Calculated properties

DFT (r2SCAN) gives Mn2Ga3 (P4/m) a density of 7.35 g/cm³, an energy above competing phases of 28 meV/atom, a cohesive energy of 3.17 eV/atom and a states at Fermi level of 0.30 per eV per atom.